Calculated properties

Pd3S in I-4, no. 82 was studied in DFT-r2SCAN, where its Re(ε) at 633 nm equals -1.1 and its imaginary part of the dielectric function at 633 nm equals 19.
Within r2SCAN+U+rVV10, TiGaRb2Br6 in P21/c, no. 14 is found to have a total magnetic moment per atom of 0.00 Bohr magnetons per atom.
Within DFT-r2SCAN, half-Heusler CuMgSb is found to have an ε2^inter(3 eV) of 31 and an ε2^inter(5 eV) of 7.4.
Within DFT-HSE06, AcCu3Cs2F12 in R-3m, no. 166 is found to have a theoretical bandgap Eg for a single spin orientation of 7.49 eV.
Hf4BaS8 in R-3m, no. 166 was studied in r2SCAN+rVV10, where its cell volume per atom equals 26.0 A^3/atom.
Within r2SCAN+rVV10, HfSr2S4 in P21/m, no. 11 is found to have a density of states effective mass for electrons of 0.68 m0, an effective density of states for electrons at T = 300 K of 1.4e+19 cm⁻³, an energy separation to the next conduction band of 0.40 eV, an effective mass of holes of 1.3 m0, a valence band DOS mass of 2.3 m0 and an effective valence band density of states (300 K) of 8.6e+19 cm⁻³.
Co2Rh3Pt4 in C2/m was studied in DFT-r2SCAN, where its product of resistivity and electron mean free path along the least favourable axis equals 11.7 ×10⁻¹⁶ Ω m² and its degree of spin polarization of the current equals -6 %.
Within DFT-r2SCAN, CoHf2Ge in Amm2, no. 38 is found to have a density of states at the Fermi level with spin-orbit coupling of 0.51 per eV per atom.
Mo2GaC MAX phase in P63/mmc was studied in DFT-r2SCAN, where its 4d-projected electron count per Mo site in the occupied bands equals 5.2, its occupied Mo 4d band center relative to the Fermi level equals -3.53 eV, its 4s-projected electron count per Ga site in the occupied bands equals 1.1, its occupied Ga 4s band center relative to the Fermi level equals -6.90 eV, its 4p-projected electron count per Ga site in the occupied bands equals 2.1 and its occupied Ga 4p band center relative to the Fermi level equals -3.67 eV.
Within DFT-r2SCAN, Cr3CsS3 in P63/m, no. 176 is found to have a Curie–Weiss temperature of -1410 K and a fastest spin-wave speed of 69 km s⁻¹.
Within r2SCAN+rVV10, Al2MgTe4 in P-42m, no. 111 is found to have a density of states effective mass for electrons of 0.64 m0, an effective density of states for electrons at T = 300 K of 1.3e+19 cm⁻³, an energy separation to the next conduction band of 0.00 eV, an effective mass of holes of 0.90 m0, a valence band DOS mass of 5.1 m0 and an effective valence band density of states (300 K) of 2.9e+20 cm⁻³.
Within DFT-r2SCAN, In2CuAsS2 in I-4m2, no. 119 is found to have an ε2^inter(3 eV) of 4.4 and an ε2^inter(5 eV) of 9.6.